the gas-phase dissociation Hf(MeCp)2Me⁻ → Hf(MeCp)2 + CH3⁻ by ωB97M-V//ωB97X-D3(BJ) (remark: not checked against measurements; a ground state's spin is unsure) => dissociation energy at 0 K 3.44 eV
the gas-phase dissociation AlHI2⁻ → AlI2⁻ + H by ωB97M-V//ωB97X-D3(BJ) (remark: not checked against measurements) => dissociation energy at 0 K 1.93 eV
the gas-phase dissociation ZnHPh⁺ → ZnPh⁺ + H by ωB97M-V//ωB97X-D3(BJ) (remark: not checked against measurements) => dissociation energy at 0 K 1.76 eV
unimolecular decomposition CuClBr⁻ → Cl⁻ + CuBr in vacuum by ωB97M-V//ωB97X-D3(BJ) (remark: not checked against measurements; the double hybrid and the other functionals disagree) => dissociation energy at 0 K 3.13 eV
the gas-phase dissociation SiF3(OSiH3)⁺ → SiF2(OSiH3)⁺ + F by ωB97M-V//ωB97X-D3(BJ) (remark: not checked against measurements) => dissociation energy at 0 K 3.61 eV
gas-phase dissociation LaH(OMe)2⁻ → La(OMe)2⁻ + H by ωB97M-V//ωB97X-D3(BJ) (remark: not checked against measurements) => dissociation energy at 0 K 2.66 eV
gas-phase dissociation PCl2(NHtBu)⁻ (in loosely held pieces) → PCl2⁻ + NHtBu by ωB97M-V//ωB97X-D3(BJ) (remark: not checked against measurements) => dissociation energy at 0 K 2.76 eV
gas-phase dissociation ZnMe(OAc)⁺ → ZnMe⁺ + OAc by ωB97M-V//ωB97X-D3(BJ) (remark: not checked against measurements) => dissociation energy at 0 K 2.25 eV
gas-phase dissociation Mo(EtCp)2⁻ → Mo(EtCp) + EtCp⁻ by ωB97M-V//ωB97X-D3(BJ) (remark: not checked against measurements) => dissociation energy at 0 K 4.36 eV
gas-phase dissociation MoO2Cl(NMe2)⁺ → MoOCl(NMe2)⁺ + O by ωB97M-V//ωB97X-D3(BJ) (remark: not checked against measurements) => dissociation energy at 0 K 4.69 eV
gas-phase dissociation Hdmamp⁺ → dmamp⁺ (rearranged) + H, parent molecule: 1-dimethylamino-2-methyl-2-propanol, dmamp: 1-dimethylamino-2-methyl-2-propoxyl radical by ωB97M-V//ωB97X-D3(BJ) (remark: not checked against measurements) => dissociation energy at 0 K 1.67 eV
gas-phase dissociation MoO2Cl2(OH2)⁻ (in loosely held pieces) → MoO2Cl(OH2)⁻ (as loosely held pieces) + Cl by ωB97M-V//ωB97X-D3(BJ) (remark: not checked against measurements; a ground state's spin is unsure) => dissociation energy at 0 K 4.25 eV
gas-phase dissociation PdCl2(PMe3)⁻ → PdCl(PMe3) + Cl⁻ by ωB97M-V//ωB97X-D3(BJ) (remark: not checked against measurements) => dissociation energy at 0 K 1.66 eV
gas-phase fragmentation pathway [TiCl]⁻ → [Cl]⁻ + Ti by ωB97M-V//ωB97X-D3(BJ) (remark: not checked against measurements; a ground state's spin is unsure) => dissociation energy at 0 K 1.91 eV
the gas-phase dissociation SnH2(OH2)⁺ (in loosely held pieces) → SnH2⁺ (as loosely held pieces) + H2O by ωB97M-V//ωB97X-D3(BJ) (remark: not checked against measurements) => dissociation energy at 0 K 1.10 eV
removal of one neutral oxygen atom from gaseous ZrOI⁻ to leave ZrI⁻ by ωB97M-V//ωB97X-D3(BJ) (remark: not checked against measurements; spin-contaminated) => dissociation energy at 0 K 8.14 eV